Simulation summary

Compound  Space group  Functional  Computed electronic band gap [eV]
B4V3  Immm, orthorhombic  r2SCAN  0.00